DFT results

GW (G0W0 from r2SCAN) predicts that Mg2ZnO3 (P-6m2) (+2% biaxial strain in the (0001) plane) has a calculated electronic band gap of 3.88 eV.
AM05 predicts that Cd2SnO4 (dicadmium stannate) (Pbam) has a calculated electronic band gap of 0.50 eV.
GGA-PBEsol gives MgMoN2 (P63/mmc) (-2% uniaxial strain along [0001]) an E_strained − E_unstrained of 6.401 meV/atom and a σ (uniaxial, tension positive) of -10.56 GPa.
r2SCAN+rVV10 predicts that Sn2ZrS2Se4 (P-3m1) has a lowest optical-branch frequency at the BZ center (negative for an imaginary mode) of 18.47 cm⁻¹.